{"formula": "LiBaN", "sg": "P42/mmc", "xc": "DFT (r2SCAN)", "computed bandgap [eV]": 0.00}